rhombohedral MgZnGa$_{4}$O$_{8}$ (R3m, no. 160), Al$_\text{Ga}$ (4-fold site), substituted fraction x = 1/16; HSE06; theoretical maximum bandgap in the neighbourhood of the Fermi energy 4.130 eV; theoretical energy separation between the highest filled and lowest empty states 4.130 eV [observed: undoped Zn0.5Mg0.5Ga2O4 (alloy, spinel, Fd-3m): optical gap = 4.75 eV (single crystal, pseudo-direct, optical absorption)]
NaAgTa2N4 (I-4); PET-OMAD-S (machine-learned potential); shear sound speed (polycrystalline) 2.101 km/s; Debye temperature derived from elastic moduli 286.6 K
CsCdBr2Cl (P4/mmm); LAK (remark: doubtful); harmonic average of the effective mass of holes over crystal directions 0.784 m0
tetragonal TaPt$_{8}$ (I4/mmm, no. 139); r2SCAN+SOC (remark: doubtful: it includes the strain energy of another functional's geometry); enthalpy of formation -0.41 eV/atom
corundum-type In$_{2}$S$_{3}$, Cr$_\text{In}$, substituted fraction x = 1/12; r²SCAN; ΔE$_{sub}$ -0.37 eV
Ti4N (Cmmm), As substituting for N, 1 in 6; SOGGA (remark: doubtful: it includes the strain energy of another functional's geometry); ΔE$_{sub}$ 4.61 eV
Cs2AuCuTeSe (P1); vdW-DF-cx; volume 39.1 Å^3/atom
cubic Na$_{16}$Ba$_{6}$N (Im$\bar{3}$m, no. 229), V$_\text{Ba}$[0], supercell size: 46 atoms; PBEsol; electronic DOS in a window of about ±0.4 eV centered on the Fermi energy 0.752 states/eV per atom
tetragonal Zr$_{4}$CoPt(101) surface (P4/mcc, no. 124), t$_{film}$ = 4.1 Å; EAM (force field); surface energy per unit area 1.78 J/m^2
In4Ga4SiP5Sb2 (P3m1), far pair; r²SCAN; unit-cell parameter a 8.136 angstrom; length of lattice vector c 13.97 angstrom; minimum distance between the two silicon atoms 5.588 angstrom
monoclinic Ti$_{2}$SiGe$_{3}$ (C2, no. 5); r²SCAN; average distance from Si to its 10 nearest neighbors 2.755 angstrom; average distance from Ge to its 10 nearest neighbors 2.757 angstrom
trigonal Hf$_{3}$Fe$_{2}$In$_{3}$ (P31m, no. 157); r²SCAN; electronic DOS in a window of about ±0.4 eV centered on the Fermi energy 0.709 states/eV per atom
orthorhombic CoPt$_{3}$Cu$_{2}$ (Pmm2, no. 25); PBEsol; unit-cell parameter a 2.678 angstrom; lattice constant b 3.703 angstrom; length of lattice vector c 8.041 angstrom; theoretical density 16.06 g/cc; mean nearest-neighbour (NN) spacing 2.533 angstrom; minimum distance between any two atoms 2.493 angstrom
monoclinic Co$_{2}$Cu$_{2}$In$_{2}$BiSb (Pm, no. 6); r²SCAN; shear sound speed (polycrystalline) 2.105 km/s; Debye temperature derived from elastic moduli 272.1 K
TaC (I4/mmm), N substituting for C, under -1.6% of biaxial strain in the (001) plane, 1 in 16; PBEsol; electronic DOS in a window of about ±0.4 eV centered on the Fermi energy 0.288 states/eV per atom
Ni$_{2}$SeS$_{3}$, two-dimensional structure; GAM; valence band maximum below the vacuum level 5.35 eV